Computed values

Calculations on MnCoP4 in P2/m, monoclinic with PBEsol yield an average distance from P to its 4 nearest neighbors of 2.243 Å.
With r2SCAN, we obtain for InAl3As2P2 in Amm2 (3 + 3 superlattice) an average distance from P to its 4 nearest neighbors of 2.432 Å.
Calculations on InGa2AlP4 in Pm, monoclinic with PBEsol yield an average distance from P to its 4 nearest neighbors of 2.408 Å.